Computed values

formula  system  functional  remark  reaction energy with each species adsorbed separately [eV]
HCOOH* dissociation to HCOO* + H* on CO/Ru(0001) with 9.8 CO species/nm²  cell cross-section 1.02 nm^2  r2SCAN+rVV10//rev-vdW-DF2  not checked against measurements  -0.55